First-principles data

[PBE0] CsRbCu2F6 (I422), at 2 GPa: average volume per atom = 15.1 Å3/atom
[PBEsol] Al₂Cu₂NiPtTa₂ (P4̄m2): average volume per atom = 14.1 Å3/atom
[SevenNet-0 (machine-learned potential)] Ni₃Co₅Pt₂ (P3m1), at 20 GPa: average volume per atom = 11.1 Å3/atom
[MACE-MPA-0 (machine-learned potential)] Ni9AuSn2 (P4/mmm): average volume per atom = 12.8 Å3/atom
[PET-OMAD-S (machine-learned potential)] Al₃In₂N₃P₂ (R3m), +3% uniaxial strain along [0001]: average volume per atom = 16.0 Å3/atom
[HISS+SOC] SrCuSn (P63/mmc): average volume per atom = 27.6 Å3/atom
[PET-MAD-S 1.6 (machine-learned potential)] Pd₄Pt₂La₂B (I4/mmm): average volume per atom = 17.5 Å3/atom
[BEEF-vdW] ordered GaSb₀.₅As₀.₅ (P6̄m2): average volume per atom = 23.0 Å3/atom